La3PbVO8 [Cmcm] was studied in PBE+U, where its formation energy per atom equals -3.2 eV atom⁻¹.
Within DFT (PBE), Sn5Pb7Si4 [P3m1] (remark: doubtful: it includes the strain energy of another functional's geometry) is found to have a formation energy per atom of 0.3 eV atom⁻¹.
Al3As3N8 [Pm] was studied in SevenNet-l3i5 (machine-learned potential), where its formation energy per atom equals -0.3 eV atom⁻¹.
Within r2SCAN meta-GGA, ScGe2TaO6 [Fm-3m] is found to have a formation energy per atom of -2.1 eV atom⁻¹.
infinite-layer SrFeO2 [P4/mmm] (ferromagnetic configuration) was studied in DFT (PBE), where its formation energy per atom equals -1.9 eV atom⁻¹.
TbGdOs2Sn4 [Immm] was studied in PBE+U, where its formation energy per atom equals -0.3 eV atom⁻¹.
Within DFT (PBEsol), NaBiZr2O6 [P4mm] is found to have a formation energy per atom of -2.6 eV atom⁻¹.
HfZr2VN4 [Pmm2] was studied in r2SCAN meta-GGA, where its formation energy per atom equals -1.8 eV atom⁻¹.